Simulation summary

| crystal | space group | method | remark | formation energy referenced to the P3m1 phases of WSiC₂ and WTiC₂ [meV atom⁻¹] |
|---|---|---|---|---|
| W3TiSi2C6 | P31m | DFT-LDA | doubtful: it includes the strain energy of another functional's geometry | 244.8 |